Calculations on Zn2Au2CaSr (P2_1/c) (superlattice with 2/2 periodicity) with HSE06 yield a calculated VBM–CBM gap of 0.0 eV.
Calculations on ScNbN2 (R3m) with HSE06 yield a calculated VBM–CBM gap of 0.5 eV.